| compound | space group | system | theory | result |
|---|---|---|---|---|
| YCa2S3 | P-3m1 | ε_[0001] = +1.5%, uniaxial | GGA-PBEsol | volume 21.6 Å^3/atom |
| ZrTiSe2Te2 | P3m1 | - | rSCAN | DOS near EF (about ±0.2 eV) 0.304 states/eV per atom |